Compound; Symmetry; Case; Method; Strain energy [meV/atom]; Shearing stress (τ) [GPa]
tetragonal magnesium selenide; No. 136; +3.38% shear, axes [001] and [110]; r2SCAN+rVV10; 1.386; 0.490